Computed values

Calculations on a single Ru adatom on two layers of pseudomorphic Nb on W(110) with r²SCAN+rVV10 (remark: this method missed its lab check on metal adatoms; the added element's arrangement is assumed) yield an adatom adsorption energy, E_ads = E(slab+atom) − E(slab) − E(atom) of -5.848 eV.
With RPBE, we obtain for a single Cu atom adsorbed on a pseudomorphic Ta bilayer on Mo(110) (remark: the same calculation in r2SCAN+rVV10 missed its lab check on metal adatoms; the added element's arrangement is assumed) an adatom adsorption energy, E_ads = E(slab+atom) − E(slab) − E(atom) of -3.284 eV.
Calculations on a single adatom of Mo on the Cu(111) substrate capped with one pseudomorphic Co layer with r²SCAN+rVV10 (remark: this method missed its lab check on metal adatoms; the added element's arrangement is assumed) yield an adatom adsorption energy, E_ads = E(slab+atom) − E(slab) − E(atom) of -4.114 eV.
With r²SCAN+rVV10, we obtain for an individual Mo adatom on Ru(0001) at +3% (tensile) in-plane biaxial strain (remark: this method missed its lab check on metal adatoms) an adatom adsorption energy, E_ads = E(slab+atom) − E(slab) − E(atom) of -5.286 eV.